First-principles data

LiHg3O2 in R-3m was studied in GGA-PBEsol, where its D_calc equals 9.176 g cm⁻³, its mean NN distance equals 2.039 angstrom, its lattice parameter a equals 7.550 angstrom, its c lattice constant equals 7.046 angstrom and its ⟨d⟩ from the Hg site to its 2 NNs equals 2.238 angstrom.
Within GGA-PBEsol, cubic Laves phase Au2Pb (-1% (001) biaxial strain) is found to have a D_calc of 16.01 g cm⁻³, a mean NN distance of 2.945 angstrom, a shortest Au nearest-neighbour distance of 2.783 angstrom, a distance from Au to its farthest first-shell neighbor of 2.815 angstrom and a strain along the (001) plane normal of 1.242 %.
HfTeSe in P3m1 was studied in PBE+D3(BJ), where its D_calc equals 8.048 g cm⁻³, its mean NN distance equals 2.735 angstrom, its lattice parameter a equals 3.795 angstrom, its c lattice constant equals 6.371 angstrom and its ⟨d⟩ from the Hf site to its 6 NNs equals 2.771 angstrom.
MoPtSe4 in P-6m2 was studied in PBE+D3(BJ), where its D_calc equals 8.394 g cm⁻³, its mean NN distance equals 2.545 angstrom, its lattice parameter a equals 3.352 angstrom, its c lattice constant equals 12.34 angstrom and its ⟨d⟩ from the Pt site to its 6 NNs equals 2.548 angstrom.
Within GGA-PBE, cubic SrNbO3 (-2.25% (001) biaxial strain) is found to have a D_calc of 5.867 g cm⁻³, a mean NN distance of 2.162 angstrom, a shortest Sr nearest-neighbour distance of 2.803 angstrom, a distance from Sr to its farthest first-shell neighbor of 2.857 angstrom and a strain along the (001) plane normal of 1.472 %.
Within PBE+D3(BJ), InGaTe2 in P-6m2 is found to have a D_calc of 5.635 g cm⁻³, a mean NN distance of 2.690 angstrom, a lattice parameter a of 4.182 angstrom, a c lattice constant of 17.11 angstrom and a ⟨d⟩ from the Te site to its 3 NNs of 2.768 angstrom.
Within GGA-PBEsol, Li4Pd2AgAl in R-3m is found to have a D_calc of 5.767 g cm⁻³, a mean NN distance of 2.549 angstrom, a lattice parameter a of 4.237 angstrom, a c lattice constant of 20.86 angstrom and a ⟨d⟩ from the Pd site to its 14 NNs of 2.777 angstrom.
LiCuO in Cmcm was studied in GGA-PBEsol, where its D_calc equals 3.829 g cm⁻³, its mean NN distance equals 1.833 angstrom, its lattice parameter a equals 3.391 angstrom, its b lattice parameter equals 9.153 angstrom, its c lattice constant equals 4.834 angstrom and its closest interatomic contact involving copper equals 1.825 angstrom.
BaCaHf2O6 in Amm2 was studied in LDA, where its D_calc equals 7.643 g cm⁻³, its mean NN distance equals 2.129 angstrom, its lattice parameter a equals 8.148 angstrom, its b lattice parameter equals 5.751 angstrom, its c lattice constant equals 5.846 angstrom and its ⟨d⟩ from the Ca site to its 12 NNs equals 2.868 angstrom.
Within r²SCAN, zinc-blende tin monocarbide is found to have a D_calc of 6.746 g cm⁻³, a mean NN distance of 2.186 angstrom, a lattice parameter a of 5.049 angstrom and a closest interatomic contact involving tin of 2.186 angstrom.
ScGaO3 in R32 was studied in GGA-PBEsol, where its D_calc equals 5.076 g cm⁻³, its mean NN distance equals 1.992 angstrom, its lattice parameter a equals 5.147 angstrom, its c lattice constant equals 13.92 angstrom and its ⟨d⟩ from the Sc site to its 6 NNs equals 2.107 angstrom.
Within GGA-PBE, In in I4/mmm is found to have a D_calc of 6.934 g cm⁻³ and a mean NN distance of 3.361 angstrom. When it is measured, the density is 7.31 g/cm³ (distorted ccp).
TlGaSeTe in Amm2 was studied in GGA-PBE, where its D_calc equals 6.624 g cm⁻³, its mean NN distance equals 2.734 angstrom, its lattice parameter a equals 6.716 angstrom, its b lattice parameter equals 11.99 angstrom and its c lattice constant equals 11.97 angstrom.
Within r²SCAN, BaSrHf2O6 in Fm-3m (-2.4% (001) biaxial strain) is found to have a D_calc of 8.252 g cm⁻³, a mean NN distance of 2.200 angstrom, a shortest Ba nearest-neighbour distance of 2.854 angstrom, a distance from Ba to its farthest first-shell neighbor of 2.908 angstrom and a strain along the (001) plane normal of 1.238 %.
Au2O3Br in R-3m was studied in GGA-PBEsol, where its D_calc equals 8.789 g cm⁻³, its mean NN distance equals 2.193 angstrom, its lattice parameter a equals 6.700 angstrom, its c lattice constant equals 15.21 angstrom and its ⟨d⟩ from the Br site to its 6 NNs equals 2.964 angstrom.
Within GGA-PBEsol, rock-salt LaTe in Fm-3m is found to have a D_calc of 6.784 g cm⁻³, a mean NN distance of 3.195 angstrom, a lattice parameter a of 6.390 angstrom and a ⟨d⟩ from the Te site to its 6 NNs of 3.195 angstrom. In experiments on LaTe (Fm-3m), the density is 6.68 g/cm³ (cubic, theoretical density) and a = 6.43 Å (NaCl structure, X-ray powder diffraction).